First-principles data

| Crystal | Case | Theory | Remark | ¹⁷O C_Q [MHz] | Electric-field-gradient (EFG) asymmetry η |
|---|---|---|---|---|---|
| low-density a-InGaZnO4 (ρ = 5.53 g/cm³) | O atom (bonded to 3 In and 1 Zn; 3.85 Å from the defect) at an O vacancy (charge 0; the missing O was bonded to 4 In; nearest metals In at 2.0 Å, In at 2.1 Å, In at 2.5 Å, In at 2.5 Å and Ga at 3.5 Å) | r²SCAN | such values missed their lab check; a learned potential made the glass | 0.82 | 0.43 |